Crystal	Symmetry	Theory	Bulk elastic modulus [GPa]
CuAu-ordered AlInAs₂	-	r²SCAN+rVV10	69
Al₂C	P6₃/mmc, no. 194	r2SCAN meta-GGA	131
PdMgSr	Pnma, no. 62	r2SCAN meta-GGA	45
HfY₅N₄	C2/m, no. 12	r2SCAN meta-GGA	116
BaK₂O₂	P3̄m1, no. 164	r²SCAN+rVV10	44
HfMgN₂	I4₁/amd, no. 141	r²SCAN+rVV10	210
MoPd2	Immm	r²SCAN+rVV10	250
MnCoLiO₄	Imma, no. 74	r2SCAN meta-GGA	161
InSiS₃	R3̄, no. 148	r2SCAN meta-GGA	27
CoZr₆Sb₂	P6̄2m, no. 189	r2SCAN meta-GGA	122
Ru₄Ti₃Si	R3̄m, no. 166	r2SCAN meta-GGA	247
TaLaNaKO₅	P4/nmm, no. 129	r2SCAN meta-GGA	80